NiCu3Mg2 (space group P-3m1) by OFR2 -> average DOS within approximately ±0.2 eV of the Fermi level 0.526 states/eV per atom
PtCu (space group Pm-3m) by mTASK -> average DOS within approximately ±0.2 eV of the Fermi level 1.145 states/eV per atom, mean Fermi speed 3.191 10⁵ m/s
Ba2Zn2SiPb (space group P-6m2), +0.75% shear strain between [1-100] and [11-20] by r2SCAN+rVV10 -> average DOS within approximately ±0.2 eV of the Fermi level 0.277 states/eV per atom, strain energy 0.180 meV atom⁻¹, shear stress 0.242 GPa
orthorhombic palladium monosilicide, -3% biaxial strain in (001), no Poisson relaxation by LDA -> average DOS within approximately ±0.2 eV of the Fermi level 0.262 states/eV per atom, strain energy 34.27 meV atom⁻¹, average in-plane stress (tensile positive) -13.72 GPa
Hf3CN2 (space group P-3m1) by mBEEF -> average DOS within approximately ±0.2 eV of the Fermi level 0.262 states/eV per atom
WRu3Co2 (space group #187) by AM05 -> average DOS within approximately ±0.2 eV of the Fermi level 1.079 states/eV per atom, near-E_F spin polarization 0.97 %, largest atomic spin magnetic moment 1.023 Bohr magnetons
MnOsAl (space group #129), +2% [100] uniaxial strain by PBEsol -> average DOS within approximately ±0.2 eV of the Fermi level 0.878 states/eV per atom, strain energy 3.718 meV atom⁻¹, uniaxial normal stress (compression negative) 4.941 GPa
AlB3P2Sb2 (space group #35), 12 GPa by LDA -> average DOS within approximately ±0.2 eV of the Fermi level 0.056 states/eV per atom